amorphous mixed oxide of indium, gallium and zinc in the atomic proportions 1:3:6, O atom (bonded to 1 Ga and 3 Zn; 2.96 Å from the defect) at an O vacancy with one H 3.6 Å away (charge -1; as H on metal; the missing O was bonded to 4 Zn; the metals nearest to the vacant site are Zn at 1.6 Å, In at 1.6 Å, Zn at 1.9 Å, Zn at 3.3 Å and Zn at 3.5 Å)
functional: HSE06 on r2SCAN geometries
remark: such values missed their lab check; a learned potential made the glass; metals trap two of the electrons, and in HSE06 such forms are almost never as stable as charge +1; the sign means little, as η is near 1
C_Q (e²qQ/h) of ¹⁷O: 2.11 MHz